First-principles data

[PBEsol] NiSi2 on Si, type A, 1/3 In in plane 2, doped to 2.5 × 10²⁰ cm⁻³: work of separation = 2.54 J/m², Fermi level's depth in the slab's own bands = 0.0039 eV
[PBEsol] HfN/HfO2(2.4 nm)/SiO2(0.7 nm) MOS structure whose oxygen plane contains 3 N: work of separation = 8.54 J/m²
[VASP (PBEsol)] Cu (100) twist boundary (Σ = 5) containing both Ti and Y solutes: work of separation = 2.66 J/m², segregation energy = -1.04 eV per solute
[our DFT code (PBE)] B-type CoSi2 contact to 3 × 10²⁰ cm⁻³ doped Si with 1/3 monolayer of Al in atomic plane 1: work of separation = 2.76 J/m², Fermi level's depth in the slab's own bands = 0.00 eV, log10 of the n-type contact resistivity = -8.86 Ω cm², log10 of the p-type contact resistivity = -9.08 Ω cm²
[PBEsol] (110) GaP in contact with Rh: work of separation = 5.54 J/m², pinning slope S = 0.083
[PBEsol] Pt/BaZrO3 stack at a strain of −2% with BO2 termination, Ti in the oxide's near-surface region and Ru inserted between metal and oxide: work of separation = 3.87 J/m²
[PBEsol rigid separation] ZrN/HfO2 (1.8 nm)/SiO2 (0.7 nm) gate stack with 1 Al and 1 Y in the cap plane, 3 vacancies in the oxygen plane and 4 vacancies in the contact plane: work of separation = 7.81 J/m²
[VASP (PBEsol)] B-doped Ru Σ7(21-30) GB: work of separation = 5.92 J/m², embrittling potency = -0.347 eV per solute, segregation energy of the least bound solute = -2.52 eV, boundary expansion = 0.358 Å